melt-quenched amorphous InGaZnO₄ (quench rate 3 K/ps), Ga atom (with a share of the trapped electrons; neighbours O at 1.82, 1.91 and 1.92 Å; nearest metal Zn at 2.34 Å; 4.51 Å from the defect) at interstitial H (charge -1; as a hydroxyl; nearest metals Ga at 2.4 Å, Zn at 2.5 Å, Ga at 2.5 Å, Zn at 2.7 Å and Zn at 2.8 Å) | r²SCAN (remark: such values missed their lab check; a learned potential made the glass; it may ionize in a larger cell; metals trap two of the electrons, and in HSE06 such forms are almost never as stable as charge +1; includes a lasting rearrangement of the glass) | NQCC C_Q for Ga-71 -25.9 MHz | electric field gradient asymmetry parameter 0.41